pristine W(110), tetrakis(dimethylamido)hafnium adsorbed on a full inhibitor layer of phenylphosphonic acid (bound by PhPO3H2 → PC6H6O3* + ½ H2; 2.0 per nm²), less one molecule per cell,, 1.48 nm² supercell by r2SCAN+rVV10 (remark: not checked against measurements) → adsorption energy for molecular (undissociated) adsorption, negative if favorable -2.60 eV
hydroxylated wurtzite ZnO(0001), with 5.6 bridging OH per nm², bis(ethylcyclopentadienyl)ruthenium adsorbed on a full inhibitor layer of (dimethylamino)trimethylsilane (bound by SiMe3(NMe2) + H* → SiC3H9* + C2H7N; 2.8 per nm²), less one molecule per cell,, 1.44 nm² cell by r2SCAN+rVV10 (remark: not checked against measurements; the polar slab has an unscreened field) → adsorption energy for molecular (undissociated) adsorption, negative if favorable -1.04 eV
Mo(110), with half a layer of O in threefold hollows (2×1), MoCl5 adsorbed, 1.12 nm² cell by transition-state theory on r2SCAN+rVV10 (remark: not checked against measurements; includes a rearrangement of the surface; the adsorbed molecule has a nearly broken bond) → Arrhenius activation energy of molecular desorption at 250 °C 3.24 eV, log10 of the desorption prefactor of the molecularly adsorbed species in s⁻¹ at 250 °C 17.7, log10 of the rate coefficient for molecular desorption in s⁻¹ at 150 °C -21.0, log10 of the rate coefficient for molecular desorption in s⁻¹ at 250 °C -13.5, log10 of the rate coefficient for molecular desorption in s⁻¹ at 350 °C -8.5, log10 of the rate coefficient for molecular desorption in s⁻¹ at 450 °C -5.0
amorphous SiO2 with 4.1 Si-CH3 groups/nm², tetrakis(ethylmethylamido)hafnium adsorbed, 10 Pa gas pressure, 1.45 nm² cell by transition-state theory on optB88-vdW//r2SCAN+rVV10 (remark: not checked against measurements; one patch of a glass that a learned potential made; the slab may have a lower form) → log₁₀ of the equilibrium fractional surface coverage of the undissociated molecule at 250 °C, reactions excluded -4.5
bare TiN(100), reaction [C6H6N]* + GaCl3 → Cl* + [C6H6N]GaCl2 at a full inhibitor layer of aniline (bound by aniline → C6H6N* + ½ H2; 4.5 per nm²), 1.78 nm² cell by r2SCAN+rVV10 (remark: not checked against measurements; an unconfirmed saddle; its electronic state is in doubt) → activation barrier relative to the adsorbed state 1.51 eV
amorphous Si3N4, surface groups: 4.3 NH2/nm² + 4.3 NH/nm², reaction N-H* + HfCl4 → N-HfCl3* + HCl at a full inhibitor layer of (3-aminopropyl)triethoxysilane (bound by APTES → SiC9H22NO3* + H*; 1.7 per nm²), 10 Pa gas pressure, 1.16 nm² cell by transition-state theory on ωB97M-V//r2SCAN+rVV10 (remark: not checked against measurements; its edge-sharing tetrahedra may be unusually reactive; one patch of a glass that a learned potential made; the reference layer relaxed to a lower form; the slab has a lower form; with estimated vibrations) → activation energy of the reaction from the adsorbed state, from the local Arrhenius slope at 250 °C 1.42 eV, log10 of the forward rate constant from the adsorbed state (s⁻¹) at 250 °C -0.5, log10 of the fraction of impinging molecules that react at 250 °C -0.2
native oxide of Co metal (wurtzite CoO(0001) model, 5.7 bridging OH groups per nm²), reaction O-[C4H12NSi]* + Hf(NMe2)4 → O-Hf(NMe2)3* + [C4H12NSi]NMe2 (Hf(NMe2)4 = tetrakis(dimethylamido)hafnium) at a full inhibitor layer of bis(dimethylamino)dimethylsilane (bound by SiMe2(NMe2)2 + H* → SiC4H12N* + C2H7N; 2.8 per nm²), 10 Pa gas pressure, 1.40 nm² cell by transition-state theory on rev-vdW-DF2//r2SCAN+rVV10 (remark: not checked against measurements; from a constrained structure, not a true saddle; other bonds change too; this method nearly closes the oxide's gap; with estimated vibrations) → log10 of the forward rate constant from the adsorbed state (s⁻¹) at 250 °C -34.9, log10 of the fraction of impinging molecules that react at 250 °C -49.6
pristine Ru(10-10), reaction [C5H14NSi]* + HfCl4 → Cl* + [C5H14NSi]HfCl3* at a full inhibitor layer of (dimethylamino)trimethylsilane (bound by SiMe3(NMe2) → SiC5H14N* + ½ H2; 2.2 per nm²), 10 Pa gas pressure, 0.92 nm² cell by transition-state theory on rev-vdW-DF2//r2SCAN+rVV10 (remark: not checked against measurements; a product has no bond to the surface, and might desorb; from a constrained structure, not a true saddle; its electronic state is in doubt; r2SCAN+rVV10's magnetism here may be an artefact; the product can fall back, so it assumes a further step that takes 1 s; with estimated vibrations) → log10 of net reaction events per site per second at 150 °C, disregarding competing reactions -10.1, log10 of net reaction events per site per second at 250 °C, disregarding competing reactions -10.7, log10 of net reaction events per site per second at 350 °C, disregarding competing reactions -11.1